{"compound": "SnGe3Si12", "space_group": "R3m", "system": "-0.75% biaxial strain in the (0001) plane", "method": "PET-MAD-S 1.6 (machine-learned potential)", "total energy per atom referenced to zero strain [meV per atom]": 1.371, "average in-plane stress (tensile positive) [GPa]": -1.381}
{"compound": "Co2Ge", "space_group": "Pnma", "system": "-1% biaxial strain in the (010) plane", "method": "DFT-PBEsol", "density of states N(E) averaged over approximately EF ± 0.4 eV [states/eV per atom]": 1.048, "degree of spin polarisation around EF [%]": -16.45, "largest local magnetic moment (spin contribution) [Bohr magnetons]": 0.529, "total energy per atom referenced to zero strain [meV per atom]": 2.490, "average in-plane stress (tensile positive) [GPa]": -3.492}
{"compound": "CuNi2Sn", "space_group": "Amm2", "system": "at 4.5 GPa", "method": "DFT-PBE", "density of states N(E) averaged over approximately EF ± 0.2 eV [states/eV per atom]": 0.609}
{"compound": "C2InNb", "space_group": "P63mc", "method": "DFT-PBEsol", "mh* (harmonic average over directions) [m₀]": 0.708}
{"compound": "Bi2O6ScTi", "space_group": "R3", "method": "PET-OMat-S (machine-learned potential)", "lowest zone-center optical phonon frequency (negative if imaginary) [cm^-1]": 53.36}
{"compound": "Al2GaN4Sc", "space_group": "P-42m", "system": "at 15 GPa", "method": "hybrid DFT (HSE06)", "calculated minimum direct energy gap [eV]": 4.941}
{"compound": "AlIn2N3", "space_group": "I-4m2", "method": "MACE-MPA-0 (machine-learned potential)", "second-order elastic constant C44 [GPa]": 85.01}
{"compound": "CN5Ti6", "space_group": "P2/m", "method": "DFT-PBEsol", "lattice parameter a [Å]": 5.173, "b-axis length [Å]": 2.982, "c-axis lattice parameter [Å]": 7.311, "mass per unit volume [g/cm^3]": 5.436, "nearest-neighbor distance averaged over all atoms [Å]": 2.103, "cell angle beta (conventional cell) [°]": 90.03}
{"compound": "GeIrNiSi", "space_group": "Pm", "system": "-1.5% biaxial strain in the (001) plane", "method": "rev-vdW-DF2", "density of states N(E) averaged over approximately EF ± 0.2 eV [states/eV per atom]": 0.354, "total energy per atom referenced to zero strain [meV per atom]": 5.608, "average in-plane stress (tensile positive) [GPa]": -4.252}
{"compound": "MoSn3S8", "space_group": "R-3m", "system": "+2.4% biaxial strain in the (0001) plane", "method": "DFT (r2SCAN)", "density of states N(E) averaged over approximately EF ± 0.4 eV [states/eV per atom]": 0.451, "total energy per atom referenced to zero strain [meV per atom]": 6.742, "average in-plane stress (tensile positive) [GPa]": 1.862}
{"compound": "AlB2N3", "space_group": "C2/m", "method": "rev-vdW-DF2", "cell volume per atom [Å³ per atom]": 10.3}
{"compound": "AuCuGePd", "space_group": "F-43m", "system": "at 5 GPa", "method": "PET-OMAD-S (machine-learned potential)", "cell volume per atom [Å³ per atom]": 14.4}
{"compound": "Cd2SSe", "space_group": "P3m1", "system": "at 1.5 GPa", "method": "PBE+D4", "cell volume per atom [Å³ per atom]": 26.3}
{"compound": "AsMg2RbSe", "space_group": "I-4m2", "system": "-1% biaxial strain in the (001) plane", "method": "PET-OMAD-S+D3(BJ) (machine-learned potential)", "remark": "without LO-TO splitting", "highest Γ-point phonon frequency [cm^-1]": 333}
{"compound": "SnOS", "space_group": "P213", "method": "DFT-PBE", "remark": "doubtful", "nearest-neighbor distance averaged over all atoms [Å]": 2.313}
{"compound": "I6LiNaO16", "space_group": "P-4", "system": "+1.6% biaxial strain in the (100) plane, other dimensions held", "method": "r2SCAN+D3(BJ)-ATM", "mh* (harmonic average over directions) [m₀]": 2.814}
{"compound": "Al2B3P5", "space_group": "R3m", "method": "MACE-MPA-0 (machine-learned potential)", "formation energy from the elements [eV per atom]": -0.19}
{"compound": "C4SnTi3", "space_group": "P-43m", "method": "PET-OMat-S (machine-learned potential)", "lowest zone-center optical phonon frequency (negative if imaginary) [cm^-1]": 143.6}
{"compound": "alpha-NaAlO2", "space_group": "R-3m", "method": "DFT (LDA)", "cell volume per atom [Å³ per atom]": 9.2}
{"compound": "EuGd2S4", "space_group": "I-42d", "method": "PBE+U", "calculated E_CBM − E_VBM over the mesh k-points only (may exceed the true Eg, taken as 0 if below 0.1 eV) [eV]": 1.25}
{"compound": "FeGeSi", "space_group": "Ima2", "system": "spins alternating (110) planes", "method": "DFT-PBEsol", "mass per unit volume [g/cm^3]": 6.788, "nearest-neighbor distance averaged over all atoms [Å]": 2.413}
{"compound": "BiIO2Th2", "space_group": "P4mm", "method": "DFT-PBEsol", "remark": "without LO-TO splitting", "highest Γ-point phonon frequency [cm^-1]": 385}
{"compound": "Cd3HgTe4", "space_group": "Pm", "system": "+3% uniaxial strain along [010]", "method": "SevenNet-0 (machine-learned potential)", "total energy per atom referenced to zero strain [meV per atom]": 2.587, "tension-positive uniaxial stress [GPa]": 0.738}
{"compound": "CaBi2Pb", "space_group": "P4/mmm", "system": "+1% uniaxial strain along [100]", "method": "TPSS", "cell volume per atom [Å³ per atom]": 30.6}